{"formula": "bare TiN(100)", "case": "Co atom (in C6H5CoO; bonded to 6 C, and to Ti of the surface) of the adsorbed product of the step CoCp(CO)2 → Co(C5H5)(CO)* + CO*, coverage 0.86 per nm²", "xc": "r2SCAN ΔSCF on r2SCAN+rVV10 geometries", "remark": "not checked against measurements; the product may have lower forms; less sure for a transition metal in a compound", "core-level Co 2p3/2 binding-energy shift (relative to Co bonded to 7 C in gaseous CoCp(CO)2, after adding the adsorbate-free surface's work function) [eV]": -4.98, "initial-state part of the Co 2p3/2 shift (relative to Co bonded to 7 C in gaseous CoCp(CO)2, after adding the adsorbate-free surface's work function) [eV]": -2.18, "final-state (screening) part of the Co 2p3/2 shift (relative to Co bonded to 7 C in gaseous CoCp(CO)2, after adding the adsorbate-free surface's work function) [eV]": -2.80}
{"formula": "CH3NHC(a) → CH2NHC(a) + H(a) on CoSi2(110)-Co/Si", "xc": "optB88-vdW//rev-vdW-DF2", "remark": "the same calculation in rev-vdW-DF2 missed its lab check", "forward activation barrier from the adsorbed reactant [eV]": 1.27}